{"formula": "Cu(111) (clean surface)", "case": "reaction CoCp2 → Co(C5H5)* + C5H5* (CoCp2 = bis(cyclopentadienyl)cobalt) at a full inhibitor layer of acetylacetone (enol) (bound by Hacac → C5H7O2* + ½ H2; 2.7 per nm²), less one molecule per cell,, supercell area 1.48 nm², p_gas = 10 Pa", "xc": "transition-state theory on optB88-vdW//r2SCAN+rVV10", "remark": "not checked against measurements; an unconfirmed saddle; the inhibitors move aside, over an unknown barrier; with estimated vibrations", "log10 of the surface reaction rate constant relative to the adsorbed state, k in s⁻¹, T = 250 °C": -4.5}
{"formula": "monoclinic HfO2", "sg": "P21/c", "case": "vacancy of Hf, net spin 0 μB at charge -2 and 1 μB at charge -3, in a metastable form at charge -2", "xc": "HSE06 + one-dimensional multiphonon theory", "remark": "one charge is never the lowest (negative U); the carrier changes its orbital on the way; one vibration describes it poorly; from an extrapolated curve; such values missed their lab check badly, and real capture can be far faster", "direct non-radiative multiphonon capture cross-section for electrons at 300 K, defect initially in charge state -2 [cm²]": 1e-18, "direct non-radiative multiphonon capture cross-section for electrons at 150 K, defect initially in charge state -2 [cm²]": 6e-20, "direct non-radiative multiphonon capture cross-section for electrons at 450 K, defect initially in charge state -2 [cm²]": 3.7e-18, "Cn (300 K, direct multiphonon capture, defect charge q = -2 before capture) [cm³/s]": 9.5e-12, "apparent activation energy for thermally activated electron capture, from σn(T) near 300 K, capture at charge -2 [eV]": 0.09}